DFT results

| compound | system | method | remark | result |
|---|---|---|---|---|
| 4-formula-unit SrTiO$_{3}$ perovskite supercell with 1 Hf substituted for Ti | (001) film clamped to the lattice of SrVO3, space group P4, pseudocubic axes a ≤ b, single domain at 0 K and fixed strain | LDA | the same calculation in r2SCAN+rVV10 missed its lab check; for one orientation of the dopants; the cell is polar, so this may be a frozen ferroelectric's response; omits the quantum motion that keeps real SrTiO3 non-polar | permittivity between fields of ±1 MV/cm (normal to the film) 39.7; polarization induced by 1 MV/cm (normal to the film, in the stiffer sense) 3.29 μC/cm²; energy density stored at 1 MV/cm (normal to the film, in the stiffer sense) 1.61 J/cm³ |
| Ruddlesden-Popper phase Ba$_{3}$Sn$_{2}$O$_{7}$ | stress-free, space group I4/mmm, the ideal Ruddlesden-Popper cell's axes a ≤ b, single domain at 0 K and fixed strain | LDA | not checked against measurements | permittivity between fields of ±1 MV/cm (along b) 20.4; polarization induced by 1 MV/cm (along b) 1.72 μC/cm²; energy density stored at 1 MV/cm (along b) 0.86 J/cm³ |
| a (100) superlattice of rutile TiO2 and ZrO2 | 3 and 1 cation planes in turn, stress-free, space group P2, the ideal rutile cell's axes, single domain at 0 K and fixed strain | LDA | the same calculation in r2SCAN+rVV10 missed its lab check; the cell is polar, so this may be a frozen ferroelectric's response; undoped rutile TiO2 comes out much too soft | permittivity between fields of ±1 MV/cm (normal to the layers) 77.7; polarization induced by 1 MV/cm (normal to the layers) 6.79 μC/cm²; energy density stored at 1 MV/cm (normal to the layers) 3.44 J/cm³ |
| perovskite-structured SrHfO$_{3}$ | (111) film at +2% biaxial strain, space group P21/c, pseudocubic axes a ≤ b ≤ c, single domain at 0 K and fixed strain | LDA | not checked against measurements | permittivity between fields of ±1 MV/cm (normal to the film) 27.7; polarization induced by 1 MV/cm (normal to the film) 2.36 μC/cm²; energy density stored at 1 MV/cm (normal to the film) 1.18 J/cm³ |
| TiO$_{2}$:Mg (rutile, 1 Mg_Ti + 1 V_O in 12 f.u.) | lowest arrangement found, stress-free, space group Pm, the ideal rutile cell's axes a ≤ b, single domain at 0 K and fixed strain | LDA | the same calculation in r2SCAN+rVV10 missed its lab check; the cell is polar, so this may be a frozen ferroelectric's response; undoped rutile TiO2 comes out much too soft | permittivity between fields of ±1 MV/cm (along c) 196; polarization induced by 1 MV/cm (along c, in the stiffer sense) 13.31 μC/cm²; energy density stored at 1 MV/cm (along c, in the stiffer sense) 5.59 J/cm³; polarization induced by 1 MV/cm (along c, in the softer sense) 21.25 μC/cm²; energy density stored at 1 MV/cm (along c, in the softer sense) 9.25 J/cm³ |
| TiO$_{2}$ (anatase, 8 f.u. cell, 5 Hf in place of Ti) | one quasi-random cell, stress-free, space group P2, the ideal anatase cell's axes a ≤ b, single domain at 0 K and fixed strain | r2SCAN+rVV10 with PBEsol's Born charges and ε∞ | this method missed its lab check | permittivity between fields of ±1 MV/cm (along b) 22.9; polarization induced by 1 MV/cm (along b) 1.94 μC/cm²; energy density stored at 1 MV/cm (along b) 0.97 J/cm³ |
| Y/Ta co-substituted rutile TiO$_{2}$ (1 Y and 1 Ta per 8 f.u., each replacing one Ti) | lowest arrangement found, stress-free, space group Cm, the ideal rutile cell's axes a ≤ b, single domain at 0 K and fixed strain | LDA | the same calculation in r2SCAN+rVV10 missed its lab check; the cell is polar, so this may be a frozen ferroelectric's response; undoped rutile TiO2 comes out much too soft | permittivity between fields of ±1 MV/cm (along b) 109; polarization induced by 1 MV/cm (along b, in the stiffer sense) 9.45 μC/cm²; energy density stored at 1 MV/cm (along b, in the stiffer sense) 4.50 J/cm³; polarization induced by 1 MV/cm (along b, in the softer sense) 9.64 μC/cm²; energy density stored at 1 MV/cm (along b, in the softer sense) 4.67 J/cm³ |
| 8-formula-unit BaTiO$_{3}$ perovskite supercell with 3 Hf substituted for Ti | one quasi-random cell, stress-free, space group Cm, pseudocubic axes a ≤ b ≤ c, single domain at 0 K and fixed strain | r2SCAN+rVV10 with PBEsol's Born charges and ε∞ | this method missed its lab check; the cell is polar, so this may be a frozen ferroelectric's response | permittivity between fields of ±1 MV/cm (along a) 43.7; polarization induced by 1 MV/cm (along a, in the stiffer sense) 3.68 μC/cm²; energy density stored at 1 MV/cm (along a, in the stiffer sense) 1.82 J/cm³; polarization induced by 1 MV/cm (along a, in the softer sense) 3.88 μC/cm²; energy density stored at 1 MV/cm (along a, in the softer sense) 1.96 J/cm³ |
| rutile TiO2 with 1 Al for Ti and 1 Ta for Ti in 8 formula units | lowest arrangement found, stress-free, space group Cm, the ideal rutile cell's axes a ≤ b, single domain at 0 K and fixed strain | LDA | the same calculation in r2SCAN+rVV10 missed its lab check; seems to include a switch that may be irreversible; the cell is polar, so this may be a frozen ferroelectric's response; undoped rutile TiO2 comes out much too soft | permittivity between fields of ±1 MV/cm (along b) 147; polarization induced by 1 MV/cm (along b, in the stiffer sense) 9.57 μC/cm²; energy density stored at 1 MV/cm (along b, in the stiffer sense) 4.72 J/cm³; polarization induced by 1 MV/cm (along b, in the softer sense) 16.35 μC/cm²; energy density stored at 1 MV/cm (along b, in the softer sense) 4.84 J/cm³ |
| TiO$_{2}$:Ge (rutile, 7 Ge_Ti in 8 f.u.) | one quasi-random cell, stress-free, space group Immm, the ideal rutile cell's axes a ≤ b, single domain at 0 K and fixed strain | r2SCAN+rVV10 with PBEsol's Born charges and ε∞ | this method missed its lab check; undoped rutile TiO2 comes out much too soft | permittivity between fields of ±1 MV/cm (along b) 18.5; polarization induced by 1 MV/cm (along b) 1.55 μC/cm²; energy density stored at 1 MV/cm (along b) 0.77 J/cm³ |
| TiO$_{2}$ (anatase, 8 f.u. cell, 1 Zr in place of Ti) | (101) film at -2% biaxial strain, space group Cm, the ideal anatase cell's axes, single domain at 0 K and fixed strain | PBEsol | the same calculation in r2SCAN+rVV10 missed its lab check; the cell is polar, so this may be a frozen ferroelectric's response | permittivity between fields of ±1 MV/cm (normal to the film) 82.5; polarization induced by 1 MV/cm (normal to the film, in the stiffer sense) 5.88 μC/cm²; energy density stored at 1 MV/cm (normal to the film, in the stiffer sense) 2.87 J/cm³ |
| anatase TiO2 | (001) film clamped to the lattice of SrVO3, space group I41/amd, the ideal anatase cell's axes a ≤ b, single domain at 0 K and fixed strain | r2SCAN+rVV10 with PBEsol's Born charges and ε∞ | this method missed its lab check | permittivity between fields of ±1 MV/cm (normal to the film) 27.3; polarization induced by 1 MV/cm (normal to the film) 2.33 μC/cm²; energy density stored at 1 MV/cm (normal to the film) 1.17 J/cm³ |
| SrHfO$_{3}$ perovskite (2 La_Sr + 1 Sr vacancy per 8 f.u.) | lowest arrangement found, stress-free, space group Pm, pseudocubic axes a ≤ b ≤ c, single domain at 0 K and fixed strain | PBEsol | not checked against measurements | permittivity between fields of ±1 MV/cm (along b) 31.5; polarization induced by 1 MV/cm (along b, in the stiffer sense) 2.66 μC/cm²; energy density stored at 1 MV/cm (along b, in the stiffer sense) 1.32 J/cm³; polarization induced by 1 MV/cm (along b, in the softer sense) 2.74 μC/cm²; energy density stored at 1 MV/cm (along b, in the softer sense) 1.38 J/cm³ |
| TiO$_{2}$:Sc (rutile, 2 Sc_Ti + 1 V_O in 8 f.u.) | lowest arrangement found, (110) film clamped to the lattice of RuO2, space group Imm2, the ideal rutile cell's axes a ≤ b, single domain at 0 K and fixed strain | PBEsol | the same calculation in r2SCAN+rVV10 missed its lab check; for one orientation of the dopants; undoped rutile TiO2 comes out much too soft | permittivity between fields of ±1 MV/cm (normal to the film) 18.3; polarization induced by 1 MV/cm (normal to the film, in the stiffer sense) 1.52 μC/cm²; energy density stored at 1 MV/cm (normal to the film, in the stiffer sense) 0.76 J/cm³ |
| anatase TiO2 with 2 Ga for Ti and 1 O vacancy in 16 formula units | lowest arrangement found, stress-free, space group P2/m, the ideal anatase cell's axes a ≤ b, single domain at 0 K and fixed strain | r2SCAN+rVV10 with PBEsol's Born charges and ε∞ | this method missed its lab check; its symmetry isn't settled | permittivity between fields of ±1 MV/cm (along b) 51.3; polarization induced by 1 MV/cm (along b) 4.45 μC/cm²; energy density stored at 1 MV/cm (along b) 2.21 J/cm³ |
| anatase TiO2 with 1 La for Ti and 1 V for Ti in 8 formula units | lowest arrangement found, stress-free, space group Cm, the ideal anatase cell's axes a ≤ b, single domain at 0 K and fixed strain | r2SCAN+rVV10 with PBEsol's Born charges and ε∞ | this method missed its lab check; functionals give different space groups; the cell is polar, so this may be a frozen ferroelectric's response | permittivity between fields of ±1 MV/cm (along b) 69.7; polarization induced by 1 MV/cm (along b) 6.08 μC/cm²; energy density stored at 1 MV/cm (along b) 2.50 J/cm³ |
| rock-salt MgO with 8 Ca for Mg in 16 formula units | one quasi-random cell, stress-free, space group P1, pseudocubic axes a ≤ b ≤ c, single domain at 0 K and fixed strain | LDA | not checked against measurements; r2SCAN+rVV10 misses the rise in permittivity seen in real (Be,Mg)O films | permittivity between fields of ±1 MV/cm (along a) 23.5; polarization induced by 1 MV/cm (along a, in the stiffer sense) 1.93 μC/cm²; energy density stored at 1 MV/cm (along a, in the stiffer sense) 0.95 J/cm³; polarization induced by 1 MV/cm (along a, in the softer sense) 2.05 μC/cm²; energy density stored at 1 MV/cm (along a, in the softer sense) 1.02 J/cm³ |
| rutile polymorph of TiO$_{2}$ | (101) film at -0.5% biaxial strain, space group P21/c, the ideal rutile cell's axes, single domain at 0 K and fixed strain | LDA | the same calculation in r2SCAN+rVV10 missed its lab check; undoped rutile TiO2 comes out much too soft | permittivity between fields of ±1 MV/cm (normal to the film) 228; polarization induced by 1 MV/cm (normal to the film) 20.10 μC/cm²; energy density stored at 1 MV/cm (normal to the film) 9.17 J/cm³ |
| perovskite-type BaTiO$_{3}$ co-doped on the Ti sublattice with 1 Mg and 2 Ta per 8 formula units | lowest arrangement found, stress-free, space group Cm, pseudocubic axes a ≤ b ≤ c, single domain at 0 K and fixed strain | r2SCAN+rVV10 with PBEsol's Born charges and ε∞ | this method missed its lab check; the cell is polar, so this may be a frozen ferroelectric's response | permittivity between fields of ±1 MV/cm (along a) 64.4; polarization induced by 1 MV/cm (along a, in the stiffer sense) 5.19 μC/cm²; energy density stored at 1 MV/cm (along a, in the stiffer sense) 2.47 J/cm³; polarization induced by 1 MV/cm (along a, in the softer sense) 6.04 μC/cm²; energy density stored at 1 MV/cm (along a, in the softer sense) 2.97 J/cm³ |
| SrTiO$_{3}$ perovskite (2 La_Sr + 1 Sr vacancy per 4 f.u.) | lowest arrangement found, stress-free, space group Amm2, pseudocubic axes a ≤ b ≤ c, single domain at 0 K and fixed strain | LDA | the same calculation in r2SCAN+rVV10 missed its lab check; the cell is polar, so this may be a frozen ferroelectric's response; omits the quantum motion that keeps real SrTiO3 non-polar | permittivity between fields of ±1 MV/cm (along a) 154; polarization induced by 1 MV/cm (along a) 13.58 μC/cm²; energy density stored at 1 MV/cm (along a) 5.90 J/cm³ |
| rutile polymorph of TiO$_{2}$ | (110) film clamped to the lattice of MoO2, space group Imma, the ideal rutile cell's axes a ≤ b, single domain at 0 K and fixed strain | LDA | the same calculation in r2SCAN+rVV10 missed its lab check; undoped rutile TiO2 comes out much too soft | permittivity between fields of ±1 MV/cm (normal to the film) 62.2; polarization induced by 1 MV/cm (normal to the film) 5.42 μC/cm²; energy density stored at 1 MV/cm (normal to the film) 2.67 J/cm³ |
| a (001) superlattice of perovskite SrTiO3 and LaAlO3 | 3 and 1 cation planes in turn, stress-free, space group P4bm, pseudocubic axes a ≤ b, single domain at 0 K and fixed strain | r2SCAN+rVV10 with PBEsol's Born charges and ε∞ | this method missed its lab check; omits the quantum motion that keeps real SrTiO3 non-polar | permittivity between fields of ±1 MV/cm (normal to the layers) 39.1; polarization induced by 1 MV/cm (normal to the layers, in the stiffer sense) 3.25 μC/cm²; energy density stored at 1 MV/cm (normal to the layers, in the stiffer sense) 1.60 J/cm³; polarization induced by 1 MV/cm (normal to the layers, in the softer sense) 3.49 μC/cm²; energy density stored at 1 MV/cm (normal to the layers, in the softer sense) 1.76 J/cm³ |
| (Er, H) co-doped anatase TiO$_{2}$ (1 Er_Ti + 1 H_i in 8 f.u.) | lowest arrangement found, stress-free, space group P1, the ideal anatase cell's axes a ≤ b, single domain at 0 K and fixed strain | LDA | the same calculation in r2SCAN+rVV10 missed its lab check; functionals disagree on whether it's polar; the cell is polar, so this may be a frozen ferroelectric's response | permittivity between fields of ±1 MV/cm (along b) 46.0; polarization induced by 1 MV/cm (along b, in the stiffer sense) 3.92 μC/cm²; energy density stored at 1 MV/cm (along b, in the stiffer sense) 1.93 J/cm³; polarization induced by 1 MV/cm (along b, in the softer sense) 4.04 μC/cm²; energy density stored at 1 MV/cm (along b, in the softer sense) 2.00 J/cm³ |
| CaTiO$_{3}$ (perovskite, 8 f.u. cell, 1 Sc in place of Ti, 1 F in place of O) | lowest arrangement found, stress-free, space group P1, pseudocubic axes a ≤ b ≤ c, single domain at 0 K and fixed strain | r2SCAN+rVV10 with PBEsol's Born charges and ε∞ | this method missed its lab check; functionals disagree on how polar it is; seems to include a switch that may be irreversible; the cell is polar, so this may be a frozen ferroelectric's response; r2SCAN+rVV10 overestimates undoped CaTiO3's permittivity | permittivity between fields of ±1 MV/cm (along b) 159; polarization induced by 1 MV/cm (along b, in the stiffer sense) 10.36 μC/cm²; energy density stored at 1 MV/cm (along b, in the stiffer sense) 4.13 J/cm³; polarization induced by 1 MV/cm (along b, in the softer sense) 17.61 μC/cm²; energy density stored at 1 MV/cm (along b, in the softer sense) 5.39 J/cm³ |